Formula  Symmetry  Method  Cell volume per atom [Å³ per atom]
Au4YMg  F-43m  HSE12s  20.2
Pb8SSe3Te4  R-3m  DFT (PBEsol)  30.4